First-principles data

BaTe₄O₉ in C2/c, Sb incorporated on the Te sublattice, 8f position, fractional coordinates 0.2, 0.02, 0.45, synthesis conditions most favouring the defect
functional: r2SCAN with HSE06 band edges
remark: further charges may be stable
defect formation energy with E_F halfway between the VBM and CBM: 0.74 eV

CuP2Se in Pbca, F on Se's site, in the growth that favours it most
functional: r2SCAN+rVV10 with HSE06 band edges
defect formation energy with E_F halfway between the VBM and CBM: 1.62 eV

platinum disulphide (PtS₂) in R3̄m, As incorporated on the S sublattice, optimal growth conditions for forming the defect
functional: r2SCAN+rVV10 with HSE06 band edges
remark: further charges may be stable
defect formation energy with E_F halfway between the VBM and CBM: 1.21 eV

cubic scandium sesquioxide, S incorporated on the O sublattice, optimal growth conditions for forming the defect
functional: r2SCAN with HSE06 band edges
remark: further charges may be stable
defect formation energy with E_F halfway between the VBM and CBM: 2.30 eV